First-principles data

The reaction NiCp2 → Ni(C5H5)* + C5H5* (NiCp2 = bis(cyclopentadienyl)nickel) on bare TiN(100) (1.16 nm² cell) was studied in RPBE//r2SCAN+rVV10 (remark: r2SCAN+rVV10 missed its lab check on barriers; from a constrained structure, not a true saddle), where its ΔETS (vs. separated reactants) equals 0.34 eV.
The reaction Ru(tmm)(CO)3 → Ru(tmm)(CO)2* + CO* (Ru(tmm)(CO)3 = tricarbonyl(trimethylenemethane)ruthenium) at a full inhibitor layer of (tert-butyl)(dimethylamino)dimethylsilane (bound by SiMe2(tBu)(NMe2) → SiC8H20N* + ½ H2; 1.9 per nm²) on clean (0001) facet of Ru (cell footprint 1.57 nm²) was studied in rev-vdW-DF2//r2SCAN+rVV10 (remark: not checked against measurements; the inhibitors move aside, over an unknown barrier; the top may be a constrained point on the way into the layer), where its ΔETS (vs. separated reactants) equals 1.09 eV and its ΔETS = ETS(with inhibitor) − ETS(without inhibitor), best site on each surface equals 4.43 eV.
The reaction O-H* + HfCp(NMe2)3 → O-Hf(C5H5)(NMe2)2* + HNMe2 (HfCp(NMe2)3 = (cyclopentadienyl)tris(dimethylamido)hafnium) at a full inhibitor layer of 1-octanethiol (bound by OctSH + OH* → C8H17S* + H2O; 4.2 per nm²), less one molecule per cell, on amorphous HfO2 with 6.7 OH per nm² (1.19 nm² cell) was studied in optB88-vdW//r2SCAN+rVV10 (remark: not checked against measurements; a surface atom is drawn up, over an unknown barrier; one patch of a glass that a learned potential made; the top may be a constrained point on the way into the layer), where its ΔETS (vs. separated reactants) equals 0.94 eV and its ΔETS = ETS(with inhibitor) − ETS(without inhibitor), best site on each surface equals 2.67 eV.
The reaction [C6H6N]* + MoF6 → F* + [C6H6N]MoF5* at a full inhibitor layer of aniline (bound by aniline → C6H6N* + ½ H2; 2.7 per nm²) on bare W(110) (1.48 nm² cell) was studied in rev-vdW-DF2//r2SCAN+rVV10 (remark: not checked against measurements; an unconfirmed saddle), where its ΔETS (vs. separated reactants) equals -0.78 eV and its activation barrier from the adsorbed state equals 1.05 eV.